Computed values

* SiO2 on Si(001) (model 2), Si atom (bonded to 1 O at 1.71 Å and 3 Si at 2.33 to 2.41 Å; 4.4 Å from the defect's centre; 2.7 Å into the Si from the interface) at a regular Si-Si bond with added H (charge +1; 1.9 Å into the Si from the interface) in a stack: PBEsol ΔSCF on HSE06 geometries (remark: atoms' shifts narrowly missed their lab check; one small model of the interface; the frozen core made Si's shifts 12% too large in test molecules) Si 2p CLS vs. the same atom with the defect absent 0.28 eV, initial-state contribution to the Si 2p core-level shift relative to the same atom without the defect 0.28 eV, ΔEB^final(Si 2p), screening term only, vs. the same atom without the defect 0.00 eV
* beta-Si₃N₄, Hᵢ–C_Si pair, charge -1, Cs symmetry, local vibrational mode: the highest of 4 found about its light atoms, mainly a stretch of C-H: HSE06 at r2SCAN's lattice (remark: the defect has a further local mode, which wasn't calculated) mode frequency (harmonic) 3060 cm⁻¹
* quartz (SiO₂) (P3₂21), Hᵢ–As_Si pair, charge +1, spin 1/2, about C1 symmetry, nucleus: O with 1 Si at 1.65 Å and 1 As at 1.72 Å, 1.72 Å from the atom with the most spin: r2SCAN on HSE06 geometries (remark: this charge is never the stable one; in a test radical the isotropic part was over 25% off the all-electron value) a_iso(¹⁷O) -47.9 MHz, oxygen-17 anisotropic hyperfine constant b, defined by A∥ = a + 2b -7.79 MHz
* Fe in place of Ti paired with a vacancy of O at the head-to-tail 90° domain wall on (101) in tetragonal PbTiO3, charge +1, defect at (0.5, 0.5, 0.5) and (1, 0.5, 0.5) of the non-polar parent's cell, one defect per 89 Å² of wall: r2SCAN+rVV10 minimum bond length at Fe in the minimum-energy configuration at the domain wall 1.95 Å, Fe Bader charge at the energetically favoured wall site 1.80 e, magnetic moment of Fe (at its best place at the wall) 4.02 μB, shortest bond length of Fe in the energetically favoured domain 1.95 Å, QB(Fe), lower-energy domain 1.81 e, magnetic moment of Fe (in its preferred domain) 4.02 μB
* wurtzite AlN with Zr on 6.25% of the cation sites and compensating vacancies on 2.08% of the cation sites, (0001) film at 0% biaxial strain, one quasi-random Al44Zr3N48 cell: r²SCAN (remark: not checked against measurements) longitudinal acoustic velocity along c (open circuit) 10.20 km s⁻¹
* H-covered diamond(111), reaction CH3(g) + H* → CH4(g) (abstraction by a radical) at a surface C atom, 0.88 nm² cell: transition-state theory on rev-vdW-DF2//r2SCAN+rVV10 (remark: r2SCAN+rVV10 missed its lab check on barriers) log10 of the gas-surface reaction rate in s⁻¹ per free site at a reactant gas pressure of 1 Torr and 700 °C 3.2, log10 of the gas-surface reaction rate in s⁻¹ per free site at a reactant gas pressure of 1 Torr and 900 °C 3.4, log10 of the gas-surface reaction rate in s⁻¹ per free site at a reactant gas pressure of 1 Torr and 1100 °C 3.5
* amorphous HfO2 on amorphous Al2O3, model's 42 O atoms bonded to three Hf in the amorphous HfO2 in a stack: PBEsol on HSE06 geometries (remark: atoms' shifts narrowly missed their lab check; one small model of the interface) mean initial-state ΔBE(O 1s) relative to the a-HfO₂ interior average -0.01 eV, initial-state O 1s XPS shift (minimum, referenced to the average peak position inside the amorphous HfO₂ film) -0.41 eV, maximum initial-state O 1s core-level shift relative to the mean line inside the amorphous HfO₂ 0.65 eV
* gas-phase dissociation W(CO)5(CNMe)⁺ → W(CO)5⁺ + CNMe, CNMe: methyl isocyanide: ωB97M-V//ωB97X-D3(BJ) (remark: not checked against measurements; far from the other functionals) energy of dissociation at 0 K 2.80 eV
* c-BN, Cl_N center, charge +1, 1 unpaired electron, no free-carrier scattering, 1e20 defects/cm³: r2SCAN + T-matrix and Boltzmann transport (remark: this method missed its lab check on dopants that give free carriers; the defect's scattering is probably a little low; leaves out scattering by the defect's spin or reorientation) lattice thermal conductivity (T = 300 K, boundary mean free path Λb = 20 nm) 53.6 W/m·K, lattice thermal conductivity (T = 300 K, boundary mean free path Λb = 100 nm) 125 W/m·K, lattice thermal conductivity (T = 300 K, boundary mean free path Λb = 1000 nm) 235 W/m·K
* bare Si(100) slab with buckled Si–Si dimers in p(2×2) periodicity, reaction SiH4 → SiH3* + H*, 1.18 nm² cell: r2SCAN+rVV10 (remark: this method missed its lab check on barriers; a lower path may exist) barrier height measured from the adsorbed state 0.25 eV, TS energy relative to separated reactants -0.19 eV
* reaction Ta((CH3)3CN)(N(CH3)2)2(NH2)* → Ta((CH3)3CN)(N(CH3)2)2(NH)* + H* on N-terminated ε-TaN(10-11): harmonic transition-state theory on rev-vdW-DF2 (remark: this method missed its lab check on barriers) log₁₀ of the forward rate constant kf (s⁻¹) at 200 °C 8.1, log₁₀ of the forward rate constant kf (s⁻¹) at 300 °C 9.4, log₁₀ of the forward rate constant kf (s⁻¹) at 400 °C 10.2, log10(k_rev/s⁻¹) at 300 °C, per site at unit coverages -3.2
* Ge(111) with each top-layer Ge atom bearing one H, reaction Ge-H* + MoO2Cl2 → Ge-MoO2Cl* + HCl (ligand exchange on a hydrogen-ended surface), 1.25 nm² cell: RPBE//r2SCAN+rVV10 (remark: not checked against measurements) ΔE‡ (from the adsorbed state) 1.45 eV, transition state energy with respect to the isolated reactants 1.73 eV, Ea,rev (from adsorbed products) 0.53 eV, energetic span of the reaction path, desorption included (largest rise from any state to a later one) 1.73 eV
* rutile TiO2 with 1 Sn for Ti in 8 formula units, (110) film clamped to the lattice of RuO2, space group C2/m: r2SCAN+rVV10 (remark: not checked against measurements) elastic strain energy relative to the stress-free state 70.6 meV per formula unit, mean of the two in-plane principal stresses (tension taken as positive) 2.1 GPa, in-plane epitaxial strain applied through basal lattice constant a (positive for tension) -3.12 %, in-plane misfit strain from the c lattice constant (tensile positive) 4.13 %
* the aqueous oxidation of the Ge-H bond of Ge(SiH3)F2-H (a cluster model of SiGe) by peracetic acid, 3 further explicit waters, etchant at 1 mol/L, multistep oxidation: PBE0-D3(BJ)/SMD//B3LYP-D4 (remark: this method missed its lab check) ΔG of the reactant complex vs. separated reactants (25 °C) 24.6 kJ/mol, free energy of the adduct intermediate relative to the isolated reactants at 25 °C 36.8 kJ/mol, Gibbs free energy of TS2 (H–O formation, Ge–H and O–O cleavage, H transfer) relative to the separated reactants at 25 °C 115.2 kJ/mol, ΔGPC relative to isolated reactants (T = 25 °C) -362.7 kJ/mol
* amorphous oxide of Ga and Zn in the atomic ratio 1:1, Ga atom (bonded to 4 O; 2.56 Å from the defect) at interstitial H (charge +1; as a hydroxyl; nearest metals Ga at 2.4 Å, Ga at 2.6 Å, Zn at 2.6 Å, Zn at 2.6 Å and Zn at 2.6 Å): HSE06 on r2SCAN geometries (remark: such values missed their lab check; a learned potential made the glass; includes a lasting rearrangement of the glass) ⁷¹Ga quadrupole coupling C_Q (eQV_zz/h) 26.7 MHz
* near-interfacial H_i defect in an a-SiO₂/a-InGaZnO₄ stack, 6.0 Å into the amorphous SiO2 from interface 2, bonded to 1 O at charge +1, bonded to 1 Si at charge -1: HISS (remark: one site in one model; its depth differs with its charge; the same calculation in HSE06 missed its lab check) Hubbard U of the defect level, U_eff, with q = 0 as the middle charge state -3.01 eV